cubic ScFe (Pm-3m, no. 221) by r2SCAN -> volume 17.0 Å3/atom
orthorhombic KSe2 (Cmc21, no. 36) by r2SCAN+rVV10 -> volume 30.6 Å3/atom
monoclinic Cs3AsTe3 (C2/c, no. 15), temperature: 300 by Boltzmann equation in r2SCAN+rVV10 -> directionally averaged lattice thermal conductivity κL at room temperature from the r2SCAN phonon BTE 0.26 W m⁻¹ K⁻¹, lowest principal lattice thermal conductivity at room temperature from the phonon Boltzmann equation with r2SCAN force constants 0.23 W m⁻¹ K⁻¹, highest-to-lowest directional ratio of lattice thermal conductivity κl at room temperature obtained by solving the BTE with r2SCAN force constants 1.30, mean relative phonon linewidth at room temperature (dispersion-corrected r2SCAN) 5.3 %, coherence fraction κC/(κP + κC) at room temperature in vdW-corrected r2SCAN 46 %
cubic CsPb2F6 (Fm-3m, no. 225) by r2SCAN+rVV10, from the Fermi surface -> average plasma frequency ωp 2.77 eV
Zr2H (Pn-3m) by PBEsol -> density 6.28 g/cm3, ΔE vs. competing phases 40 meV atom⁻¹, Fermi-level density of states 0.86 per eV per atom
ZnBe4Te5 (I-4m2) by r2SCAN -> density 5.16 g/cm3, ΔE vs. competing phases 13 meV atom⁻¹, atomisation energy per atom 3.27 eV/atom
tetragonal Y5AsTe4 (I4/mmm, no. 139) by r2SCAN+rVV10 -> net magnetic moment μ 0.00 Bohr magnetons per atom
tetragonal Si3As4 (I-42m, no. 121), temperature: 300 by r2SCAN+rVV10 -> LTC in the direction of easiest heat flow at room temperature from the phonon Boltzmann equation at the r2SCAN level 21.08 W m⁻¹ K⁻¹, directionally averaged lattice thermal conductivity κl at room temperature for a monoisotopic composition (Peierls–Boltzmann equation, r2SCAN) 20.79 W m⁻¹ K⁻¹, four-phonon scattering fraction for heat-carrying modes at room temperature from the Boltzmann transport equation with r2SCAN 7.1 %, phonon mean free path at 50% cumulative lattice thermal conductivity at room temperature (BTE, r2SCAN) 85.6 nm, κL along a at room temperature (BTE, r2SCAN) 21.08 W m⁻¹ K⁻¹, κL along b at room temperature (r2SCAN, phonon BTE) 21.08 W m⁻¹ K⁻¹
orthorhombic VNiPt2 (Pmmn, no. 59), (211) slab, treated as non-magnetic by r2SCAN -> surface energy σ 2.37 J m⁻²
tetragonal BaNi2Ge2 (I4/mmm, no. 139), (103) slab, treated as non-magnetic by r2SCAN -> workfunction 3.22 eV
tetragonal Nb2VPb5Te2 (P4/mmm, no. 123) by r2SCAN+rVV10 -> density 9.78 g/cm3, atomisation energy per atom 4.04 eV/atom, Fermi-level density of states 0.611 per eV per atom
tetragonal Zr2OsPtSb2 (P-4m2, no. 115) by PBEsol -> volume 21.0 Å3/atom
tetragonal TaMo2 (P4/mmm, no. 123) by the bands' velocities (r2SCAN, with PBEsol's spin-orbit correction) -> unscreened free-carrier plasma energy (r2SCAN meta-GGA, any SOC correction included) 6.74 eV
rhombohedral CaMg3Cu20CdZn15 (R3m, no. 160) by r2SCAN -> shear modulus of elasticity 32 GPa, tensile modulus 88 GPa
hexagonal ZrN (P63/mmc, no. 194) by r2SCAN -> enthalpy of formation -1.96 eV/atom; vs observed: ZrN (Fm-3m): formation enthalpy = -87 kcal/mol (298 K)
SnGeC6 (P63mc) by PBEsol -> shear modulus of elasticity 10 GPa, tensile modulus 29 GPa
orthorhombic NdGaO3 by HSE06 -> density 7.53 g/cm3, ΔE vs. competing phases 21 meV atom⁻¹; vs observed: density = 7.57 g/cm³ (orthorhombic, single crystal)
trigonal Hf2ON2 (P-3c1, no. 165) by HSE06 -> calculated E_gap 3.62 eV
monoclinic SnONH (P21/m, no. 11) by HSE06+D3 -> enthalpy of formation -0.76 eV/atom
Li5Mg2AlP4 (I-42m) by r2SCAN -> electronic dielectric constant 6.35, frequency of the lowest Γ-point optical mode 184 1/cm, highest zone-centre vibrational frequency including the LO shift 475 1/cm, mean infrared-active phonon frequency 315 1/cm
rhombohedral TiVO3 (R-3, no. 148), (01-15) slab by r2SCAN+U -> surface energy σ 1.50 J m⁻²
pyrite-type MgTe2 by HSEsol, of the electrons alone, at long wavelengths -> linear birefringence 0.000, refractive index n 2.927
cubic ordered Cd0.75Zn0.25Se (P-43m, no. 215), (331) slab by r2SCAN+rVV10 -> surface energy σ 0.61 J m⁻²
tetragonal MoBO4 (I41/amd, no. 141) by r2SCANh -> volume 8.7 Å3/atom